Simulation summary

## VWGe4 (space group C2/m)
HISS results
density of states N(E) averaged over approximately EF ± 0.2 eV: 0.272 states/eV per atom

## niggliite (PtSn), -1.5% (0001) biaxial strain
revTPSS results
density of states N(E) averaged over approximately EF ± 0.2 eV: 0.352 states/eV per atom
average Fermi velocity: 9.884 10⁵ m/s
ΔE vs. the undeformed cell: 7.940 meV per atom
mean biaxial stress (tension positive): -4.284 GPa